Crystal	System	Method	Remark	Bulk-referenced electron affinity (average of the two surfaces) [eV]
t-HfO2 (100) slab in vacuum (P42/nmc, 8 cation layers)	indexed on a 3.6 × 3.6 × 5.2 Å cell, with 1 × (O replaced by 2 F) on each face per 37 Å² cell	HSE06 on r2SCAN+rVV10 geometries	not checked against measurements; it may have no barrier to the lower form; only metastable; the k-mesh can miss a band edge	2.91